First-principles data

| Crystal | Space group | System | Method | Mean strain normal to the load axis [%] |
|---|---|---|---|---|
| trigonal Zn2CaP2 | P-3m1 | -1% uniaxial strain along [0001] | PBEsol | 0.183 |
| tetragonal Al2GaInSb4 | P-4m2 | +1% uniaxial strain along [110] | PBE | -0.314 |
| rhombohedral Al2YLaO6 | R32 | -0.8% uniaxial strain along [0001] | PBE | 0.138 |
| h-BN | - | +0.75% uniaxial strain along [0001] | rev-vdW-DF2 | 0.002 |
| rhombohedral ordered In1.5Ga0.5S3 | R3 | +0.75% uniaxial strain along [11-20] | PBE | -0.261 |
| rhombohedral Au3Pt4 | R3m | +3% uniaxial strain along [0001] | LDA | -0.958 |
| trigonal Al2GaIn3N6 | P3m1 | +1.6% uniaxial strain along [11-20] | PBE | -0.430 |
| rhombohedral WTi4C5 | R-3m | +2% uniaxial strain along [0001] | PBEsol | -0.445 |
| NiAs-type SnIr | - | +3% uniaxial strain along [1-100] | PBE | -1.126 |
| tetragonal perovskite AgCsF3 | - | +0.75% uniaxial strain along [110] | PBE | -0.390 |
| trigonal ordered ZnS0.875Se0.125 | P3m1 | +1% uniaxial strain along [0001] | LDA | -0.245 |
| bromellite (BeO) | - | -0.8% uniaxial strain along [0001] | PBEsol | 0.131 |
| rhombohedral ordered Ga0.6Al0.4Sb | R3m | -1.5% uniaxial strain along [11-20] | PBE | 0.342 |
| delafossite CuRhO2 | R-3m | -1.6% uniaxial strain along [1-100] | r²SCAN | 0.449 |
| PbSiGe2 | P-4m2 | -3% uniaxial strain along [110] | PBEsol | 1.061 |
| rhombohedral ordered Hf0.4Zr0.6N | R-3m | -1.2% uniaxial strain along [1-100] | PBEsol | 0.358 |